DFT results

Formula  Case  Functional  Remark  Minimum nonbonded Zr(ads)···O(surf) distance [Å]  Largest Zr-Cl bond length change upon adsorption [Å]
ZrCl4 adsorbed on 4H-SiC(0001), with one OH on each top Si atom  coverage 1.02 per nm², intact  r2SCAN+rVV10  an idealized termination  3.62  0.007